monoclinic HfO2, Co_Hf, net spin 4 μB at charge -1 and 3 μB at charge -2 / HISS + one-dimensional multiphonon theory with HSE06 coupling (remark: the host also self-traps holes; from an extrapolated curve; other routes probably dominate; depends on where the coupling is taken; such values missed their lab check badly, and real capture can be far faster) / direct nonradiative multiphonon hole capture cross section at T = 300 K, initial charge state -2 8.9e-19 cm²
beta-Si3N4, Os_Si, net spin 1 μB at charge -1 and 0 μB at charge -2, in a metastable form at charge -2 / r²SCAN + one-dimensional multiphonon theory with HSE06 coupling (remark: one charge is never the lowest (negative U); a lower electronic state was found; depends on where the coupling is taken; such values missed their lab check badly, and real capture can be far faster) / electron trapping cross-section at 300 K, direct multiphonon mechanism, trap charge -1 before capture 9.6e-18 cm²
wurtzite GaN in P63mc, Ir on Ga's site, net spin 2 μB at charge 0 and 3 μB at charge -1 / HSE06 + one-dimensional multiphonon theory (remark: such values missed their lab check badly, and real capture can be far faster) / electron trapping cross-section at 300 K, direct multiphonon mechanism, trap charge 0 before capture 3.3e-15 cm² / electron trapping cross-section at 150 K, direct multiphonon mechanism, trap charge 0 before capture 5.4e-15 cm² / electron trapping cross-section at 450 K, direct multiphonon mechanism, trap charge 0 before capture 2.3e-15 cm² / direct multiphonon rate coefficient for electron capture at T = 300 K into the defect with initial charge q = 0 8.5e-08 cm³/s / activation energy of the electron capture cross-section near 300 K, charge state 0 -0.02 eV
4H-SiC in P63mc, interstitial H, net spin 1 μB at charge 0 and 0 μB at charge -1, in a metastable form at charge -1 / HSE06 + one-dimensional multiphonon theory (remark: one charge is never the lowest (negative U); such values missed their lab check badly, and real capture can be far faster) / electron trapping cross-section at 300 K, direct multiphonon mechanism, trap charge 0 before capture 1.1e-18 cm² / electron trapping cross-section at 150 K, direct multiphonon mechanism, trap charge 0 before capture 8.9e-19 cm² / electron trapping cross-section at 450 K, direct multiphonon mechanism, trap charge 0 before capture 2.4e-18 cm² / direct multiphonon rate coefficient for electron capture at T = 300 K into the defect with initial charge q = 0 2.3e-11 cm³/s / activation energy of the electron capture cross-section near 300 K, charge state 0 0.03 eV